Simulation summary

compound & space group & functional & result \\
\hline
CuAlTeO6 & P42nm & r²SCAN & V$_{zz}$(Cu) 0.45 ×10²¹ V/m²; electric field gradient asymmetry η at the copper nucleus 0.54; magnitude of the Cu quadrupole coupling constant 2.38 MHz; Cu NQR frequency ν$_{NQR}$ (highest line) 1.24 MHz; V$_{zz}$(Al) -0.81 ×10²¹ V/m²; electric field gradient asymmetry η at the aluminum nucleus 0.12 \\
MgFeSi4O10 & P4/ncc & r²SCAN+U & V$_{zz}$(Mg) 0.64 ×10²¹ V/m²; electric field gradient asymmetry η at the magnesium nucleus 0.00; magnitude of the Mg quadrupole coupling constant 3.06 MHz; Mg NQR frequency ν$_{NQR}$ (highest line) 0.918 MHz; V$_{zz}$(Fe) -1.82 ×10²¹ V/m²; electric field gradient asymmetry η at the iron nucleus 0.00 \\